Computed values

With DFT-PBEsol, we obtain for BInN2 (P-4m2) a calculated direct gap E_g,dir of 0.778 eV.
With vdW-DF3-opt2, we obtain for Cl6PtSe2 (P-1) a calculated direct gap E_g,dir of 1.596 eV.
Calculations on AlO4W (C2/m) (+2% biaxial strain in (001), no Poisson relaxation) with hybrid DFT (HSE06) yield a calculated direct gap E_g,dir of 2.347 eV and a mean in-plane stress σ_∥ (positive = tensile) of 11.60 GPa.
With r2SCAN+D3(BJ), we obtain for AsHg2I2 (P-1) a calculated direct gap E_g,dir of 2.054 eV.
Calculations on AsBGaN (P-6m2) (under biaxial strain of -2% in the (0001) plane) with DFT (LDA) yield a calculated direct gap E_g,dir of 0.357 eV.
Calculations on ClIO2Sc2 (P4mm) with hybrid DFT (HSE06) yield a calculated direct gap E_g,dir of 3.810 eV.
Calculations on AlInO3 (R3m) with TASK yield a calculated direct gap E_g,dir of 4.162 eV.
Calculations on AlPS4 (I222) with r2SCAN+rVV10 yield a calculated direct gap E_g,dir of 3.022 eV.